PBEsol predicts that cubic MoCo<sub>4</sub>Pt (space group F-43m, no. 216) (+1% biaxial strain in the (001) plane) has a DOS within ~0.2 eV of E<sub>F</sub> of 1.591 states/eV per atom, a spin polarisation near the Fermi level of -56.99 %, a largest local spin magnetic moment μ<sub>spin</sub> of 0.836 μ_B, a magnetocrystalline anisotropy per atom (positive favours an easy axis over an easy plane) of -0.011 meV per atom, a magnetocrystalline anisotropy constant K (K > 0 for an easy axis) of -0.147 MJ/m³ and an orbital part of the moment on the most strongly magnetic element of 0.038 μ_B.